| formula | system | theory | remark | result |
|---|---|---|---|---|
| Si vacancy near the interface of nitrided SiO2 on Si(110) | 2.7 Å into the Si from interface 1, at a site bonded to 4 Si | TASK | one site in one model; one charge is only metastable; the defect moves or rebonds away from this site; includes a wider rearrangement of the stack; its rebonding leaves an atom further out short of a bond; the same calculation in HSE06 missed its lab check | transition level above valence band of Si (0/-1) 1.19 eV |
| normal Si–Si bond carrying 2 additional F atoms close to the interface of Si4O5N2 on Si(001) | at a depth of 0.1 Å in amorphous Si4O5N2 from interface 2 | TASK | one site in one model; one charge is only metastable; the same calculation in HSE06 missed its lab check | transition level above valence band of Si (+2/0) -0.95 eV |
| V_N carrying 2 extra H atoms near the Si3N4/Si(001) heterointerface | at a depth of 0.3 Å in amorphous Si3N4 from interface 1 | HISS | one site in one model; a metastable level in HSE06; the passivant doesn't stay bonded at the defect; the same calculation in HSE06 missed its lab check | transition level above valence band of Si (+3/+2) 0.03 eV |
| O vacancy near the interface of HfO2/SiO2 on Si(001) (model 2) | d = 3.7 Å on the amorphous HfO2 side of interface 3 (second SiO2/HfO2 interface), coordinated by 3 Hf | TASK | one site in one model; a metastable level in HSE06; a lower structure may be missing; the same calculation in HSE06 missed its lab check | transition level above valence band of Si (+2/+1) 0.95 eV |